{"compound": "Rb4HCl3", "space_group": "#65", "method": "TASK", "electron effective mass [m0]": 0.95}
{"compound": "GaVO4", "space_group": "I41/a", "method": "r2SCAN meta-GGA", "electron effective mass [m0]": 1.90}
{"compound": "MgIn2SnS4", "space_group": "#121", "method": "r2SCAN+rVV10", "remark": "doubtful: the gap is so narrow that the bands may be inverted", "electron effective mass [m0]": 0.29}
{"compound": "NaCu2VSe4", "space_group": "#111", "method": "r2SCAN meta-GGA", "remark": "doubtful", "electron effective mass [m0]": 2.70}
{"compound": "HfZr2S3Se3", "space_group": "#156", "method": "DFT (PBEsol)", "electron effective mass [m0]": 0.56}
{"compound": "BaZn2O3", "space_group": "#71", "method": "WC", "electron effective mass [m0]": 0.29}
{"compound": "NaCl2F", "space_group": "#123", "method": "DFT (PBEsol)", "electron effective mass [m0]": 0.49}
{"compound": "Ge2BiSbS5", "space_group": "#8", "method": "mBJ", "electron effective mass [m0]": 0.32}
{"compound": "Cs2MgPbTe4", "space_group": "#121", "method": "DFT-LDA", "remark": "doubtful: the gap is so narrow that the bands may be inverted", "electron effective mass [m0]": 0.32}
{"compound": "CsZnAs", "space_group": "#12", "method": "r2SCAN meta-GGA", "remark": "doubtful", "electron effective mass [m0]": 0.28}
{"compound": "Sc3AlO6", "space_group": "#148", "method": "TM", "electron effective mass [m0]": 3.01}
{"compound": "MgPb3Sn2Te6", "space_group": "#12", "method": "r2SCAN+rVV10", "remark": "doubtful", "electron effective mass [m0]": 0.20}